Calculated properties

rhombohedral Ta3Mo2 [R-3m, No. 166] / rMS-RPBEl / volume 16.8 Å^3/atom
GaGeSb [R-3m] / DFT (r2SCAN) (remark: without LO-TO splitting) / highest Γ-point phonon frequency 254 cm-1
rhombohedral PtNi [R-3m, No. 166], lattice fixed to that of CuNi / PBEsol+SOC / total magnetic moment per atom 0.37 μ_B/atom [experiment: unstrained PtNi (disordered, Fm-3m): saturation moment per atom 0.25 μB (disordered, vibrating sample magnetometer)]
tetragonal Y3CuNi2 [P4/mmm, No. 123] / MACE-MPA-0 (machine-learned potential) / elastic stiffness constant C44 23.95 GPa / ν (Hill average) 0.328 / aggregate compressional wave velocity VP 4.303 km s⁻¹ / shear sound speed (polycrystalline) 2.178 km s⁻¹ / Debye temperature from elastic constants 267.2 K
hexagonal Ti2CdC [P63/mmc, No. 194] / hybrid DFT (HSE06) / DOS near EF (about ±0.2 eV) 0.391 states/eV per atom
trigonal ordered Al0.25In0.375Ga0.375N [P3m1, No. 156] / SCAN (remark: doubtful: it includes the strain energy of another functional's geometry) / ΔEf -0.56 eV per atom
orthorhombic Mg3Zn2Cu [Cmmm, No. 65] / hybrid DFT (HSE06) / calculated Eg 0.00 eV
tetragonal FeNi4Ge3 [P4/mmm, No. 123] / DFT-PBEsol / K0 167 GPa
tetragonal Y2NiPtC [P4/mmm, No. 123] / hybrid DFT (HSE06) / minimum optical phonon frequency ω_min at the Γ point (imaginary modes negative) 24.44 cm-1
monoclinic ordered W0.5Mo0.5Te0.5Se1.5 [Pm, No. 6] / r2SCAN+SOC (remark: doubtful: it includes the strain energy of another functional's geometry) / ΔEf -0.53 eV per atom
tetragonal ZrPdIn2 [P4/mmm, No. 123] / PET-MAD-S 1.6 (machine-learned potential) / elastic stiffness constant C44 68.38 GPa / ν (Hill average) 0.319 / aggregate compressional wave velocity VP 4.212 km s⁻¹ / shear sound speed (polycrystalline) 2.171 km s⁻¹ / Debye temperature from elastic constants 268.6 K
monoclinic LiHg2TlSe2S2 [C2, No. 5] / DFT (r2SCAN) / mean S–neighbor distance (4 nearest neighbors) 2.534 Å / mean Se–neighbor distance (4 nearest neighbors) 2.643 Å